Calculated properties

We ran r²SCAN on r²SCAN+rVV10 geometries on an Al atom (bonded to 3 Cl, and to 3 O of the surface) of intact adsorbed AlCl3 on bare (0001) surface of α-Al<sub>2</sub>O<sub>3</sub> (areal coverage of 0.73 per square nanometer) and found that its Al Bader charge (ground state) is 2.47 e, its atoms-in-molecules (AIM) charge on Al with the core vacancy present and its charge counted is 2.69 e and its core-hole-induced increase in the adsorbate's Bader electron count (overestimates CT) is 0.33. We ran DFT (r2SCAN) on N on Al's site in wurtzite AlN (P63mc) (charge 0, atom: Al with 4 N at 1.80 to 1.91 Å, 4.0 Å from the defect) and found that its net Bader charge on Al in the ground state is 2.40 e and its change in Al Bader charge relative to the perfect crystal is 0.00 e.